Computed values

With r2SCAN meta-GGA, we obtain for an In atom (neighbours O at 2.06, 2.07, 2.09 and 2.30 Å; H at 1.80 Å; nearest metal Zn at 2.98 Å; 1.8 Å from the defect) at an O vacancy holding one H (charge +1; as H on metal; the missing O was bonded to 2 In and 2 Zn; nearest metals In at 2.0 Å, Zn at 2.2 Å, In at 2.2 Å, Zn at 2.3 Å and Ga at 3.4 Å) in reduced-density amorphous InGaZnO4 (ρ = 5.24 g cm⁻³) (remark: such values missed their lab check, which had only other elements; a learned potential made the glass) a quadrupole coupling C_Q of ¹¹⁵In of -206 MHz and a field-gradient asymmetry η of 0.28.